Computed values

Calculations on MgCd2Ag3 (space group P-3m1) with PBE yield a density of states within about 0.4 eV of the Fermi level of 0.268 states/eV per atom, a highest zone-centre vibration of the computed cell of 199.6 cm⁻¹, a Drude plasma energy (mean over directions) of 8.027 eV, a Drude plasma energy (in the basal plane) of 8.114 eV, a Drude plasma energy (along c) of 7.849 eV and a resistivity times mean free path, ρλ (mean over directions) of 10.16 10⁻¹⁶ Ω m².
With PBEsol, we obtain for a (10-10)-oriented surface of potassium hexafluororhodate(IV) (space group P-3m1) (4.9 Å thick film) a magnetic moment of 0.11 μB per atom.